First-principles data

| formula | symmetry | method | density [g/cc] | energy relative to competing phases [meV per atom] | energy of cohesion [eV per atom] |
|---|---|---|---|---|---|
| Cd3Ba4O4S3 | P63mc | r²SCAN | 5.12 | 16 | 4.26 |